Calculated properties

formula  space group  theory  ΔE_f [eV/atom]
cubic Rh2NaO4  Fd-3m  DFT (r2SCAN)  -1.15
monoclinic Be2KCsO3  C2/m  r2SCAN+rVV10  -2.30